| formula | symmetry | system | functional | result |
|---|---|---|---|---|
| LiCa2Y3S6 | C2/m | - | HSE06 | calculated E_gap 0.00 eV |
| D019 Fe3Ge | - | (10-10) face, thickness t = 8.8 Å | r2SCAN | average DOS within approximately ±0.2 eV of the Fermi level 0.566 states/eV per atom; spin polarization P close to the Fermi level -40.40 %; largest single-site spin moment (m_max) 2.741 μ_B |
| Cd3Se2Te | I-4m2 | neutral Cd interstitial (Cd_{i}), 30 atoms per supercell, pure elements as reference | MACE-MPA-0 (machine-learned potential) | formation energy 1.48 eV |
| ordered Cd0.6Zn0.4S0.2Se0.8 | R3m | (11-20) face, thickness t = 6.2 Å | HSE06 | IP 6.27 eV |
| Hf2NbPd9 | P4/mmm | neutral Hf-site vacancy (V_{Hf}), 24-atom supercell | AM05 | average DOS within approximately ±0.4 eV of the Fermi level 0.309 states/eV per atom |
| La10Co2InSn | I4/mmm | - | PBEsol | volume 28.0 Å^3/atom |
| In3AlN3As | P3m1 | Sn replacing As (Sn_{As}), 1 out of 4 | PBEsol | average DOS within approximately ±0.4 eV of the Fermi level 0.113 states/eV per atom |
| ordered In0.25Al0.75As | P3m1 | (11-20) face, thickness t = 10.2 Å | r2SCAN | EA 3.78 eV |